Computed values

At the HSE level, ZrCoSn (F-43m) shows a calculated band gap Eg of 0.00 eV.
At the r²SCAN level, RhAl8 (I4/mmm) shows a bandwidth of hyperbolic dispersion of 0.00 eV and an average interband ε₂ between 800 and 2500 nm of 69.
According to r²SCAN, tetragonal zirconium niobium copper germanide ZrNbCu₂Ge₄ (P4mm) has a 4s orbital population per Ge atom (occupied states) of 1.4, an occupied Ge 4s band center relative to the Fermi level of -9.13 eV, a 4p orbital population per Ge atom (occupied states) of 2.9 and an occupied Ge 4p band center relative to the Fermi level of -3.62 eV.
At the r2SCAN+rVV10 level, tetragonal BaBi₄O₆Cl₂ (I4/mmm) shows a formation energy from the elements of -1.63 eV per atom.
According to r2SCAN+rVV10, monoclinic strontium calcium magnesium selenide Sr₂CaMgSe₄ (P2/m) has a bulk elastic modulus of 52 GPa.
According to r2SCAN+rVV10, monoclinic C₃H₁₂BN (P2₁/c) has a 2p orbital population per C atom (occupied states) of 3.1, a VBM-referenced center of mass of the occupied C 2p partial DOS of -3.39 eV, a 1s orbital population per H atom (occupied states) of 0.8, a VBM-referenced center of mass of the occupied H 1s partial DOS of -3.34 eV, a 2p orbital population per B atom (occupied states) of 2.5 and a VBM-referenced center of mass of the occupied B 2p partial DOS of -0.87 eV.
At the r²SCAN level, hexagonal Ho-Cu-Pb compound HoCuPb (P6₃mc) shows a Fermi-level DOS projected onto Ho 5d orbitals (per eV per Ho atom) of 0.22, a Fermi-level DOS projected onto Cu 3d orbitals (per eV per Cu atom) of 0.033, a Fermi-level DOS projected onto Pb 6s orbitals (per eV per Pb atom) of 0.003 and a Fermi-level DOS projected onto Pb 6p orbitals (per eV per Pb atom) of 0.072.
According to r²SCAN, tetragonal lanthanum palladium tin antimonide LaPd₂SnSb (P4/nmm) has an unscreened free-electron (Drude) plasma energy of 4.49 eV, a minimum unscreened plasma energy over polarizations of 3.85 eV, an energy of the lowest-lying plasmon of 12.70 eV, a Q_LSP (−ε′/ε″) at 633 nm of 0.02, a solar absorptivity of the opaque material of 45 % and a luminous transmittance of a 10 nm thick film of 35 %.
According to r2SCAN+U, orthorhombic neodymium iron oxide NdFeO₃ (Pnma) has an effective mass of electrons of 5.10 m_e.
According to r²SCAN, tetragonal lanthanum rhodium platinum phosphide LaRhPtP₂ (P4/nmm) has a logarithmic volume derivative of the magnetic moment of 1.89 and a bulk modulus B of 154 GPa.
At the r²SCAN level, orthorhombic KAsH₂ (Pmmn) shows an electron mass parallel to the a-axis of 0.44 m_e, a b-axis electron effective mass of 0.47 m_e and an effective electron mass in the c direction of 0.51 m_e.
According to r²SCAN, rhombohedral Ba-Ru-Pt-Ga compound Ba₂RuPtGa₆ (R3̄m) has a bulk elastic modulus of 78 GPa.
According to r²SCAN, rhombohedral Mg-Al compound Mg₁₆Al₁₃ (R3m) has a 3p orbital population per Al atom (occupied states) of 2.9 and an occupied Al 3p band center relative to the Fermi level of -3.32 eV.
At the r²SCAN level, orthorhombic Sr-Ir compound SrIr (Cmcm) shows a L* (CIELAB colour) of 68, a color coordinate a* of -3, a yellowness (b*) of 1 and a C* value in CIELAB color space of 3.
According to r²SCAN, tetragonal Ca-Pd-Au-In compound Ca₂Pd₅Au₂In (P4/mbm) has an intraband plasma frequency of 3.51 eV, an RMS Fermi velocity of 5.32 ×10⁵ m/s, a figure of merit ρ0λ of 23.8 ×10⁻¹⁶ Ω m², a smallest principal plasma frequency of 2.66 eV, a maximum plasma energy ħω_p of 4.77 eV and a resistivity–mean free path product along the best axis of 14.3 ×10⁻¹⁶ Ω m².
At the r²SCAN level, hexagonal calcium platinum gallium silicide Ca₃PtGa₃Si₂ (P6̄2m) shows an interband imaginary permittivity ε″ at 3 eV of 14 and an interband imaginary permittivity ε″ at 5 eV of 8.1.
According to r²SCAN, triclinic La-Rh compound La₅Rh₃ (P1̄) has a Bader partial charge averaged over La sites of 1.07 e and a Bader partial charge averaged over Rh sites of -1.78 e.
At the r²SCAN level, tetragonal SrB₂S₄ (I4/m) shows a splitting of the top two valence bands of 0.00 eV.
At the r²SCAN level, tetragonal strontium magnesium palladium antimonide Sr₂MgPd₄Sb₃ (P4̄m2) shows a nearest-neighbour bond length d(Pd–Sb) of 2.63 Å, a nearest-neighbour bond length d(Mg–Pd) of 2.68 Å and a nearest-neighbour bond length d(Sr–Sb) of 3.46 Å.
According to r²SCAN, orthorhombic terbium gallium oxide Tb₃GaO₆ (Cmc2₁) has an electron DOS effective mass of 0.46 m_e, an effective density of states at the conduction band edge at 300 K of 7.7e+18 cm⁻³, an E_CB2 − E_CB1 of 0.95 eV, an effective mass of a hole (m*h) of 2.1 m_e, a valence band DOS mass of 3.9 m_e and a valence band effective density of states Nv at 300 K of 1.9e+20 cm⁻³.
At the r²SCAN level, tetragonal Ca-Au-Sn compound Ca₃AuSn₂ (P4/mmm) shows a calculated electronic band gap Eg with SOC included of 0.00 eV.
According to r2SCAN+rVV10, rhombohedral strontium selenide SrSe (R3m) has a 4p orbital population per Se atom (occupied states) of 5.5 and a VBM-referenced center of mass of the occupied Se 4p partial DOS of -1.26 eV.
At the HSE level, tetragonal ZrGeMoO₆ (P4₂nm) shows a calculated band gap Eg of 1.76 eV.
According to r2SCAN shifted to the HSE06 gap, orthorhombic Bi₂SiO₅ (Pnma) has a direct absorption onset at α = 1 μm⁻¹ of 4.34 eV, a calculated absorption onset relative to the band gap of 0.57 eV, a direct absorption onset at α = 10 μm⁻¹ of 4.65 eV, a direct optical absorption coefficient α at λ = 589 nm of 0.00 per μm and an ideal PCE at 0.5 μm absorber thickness (direct transitions only) of 0.0 %.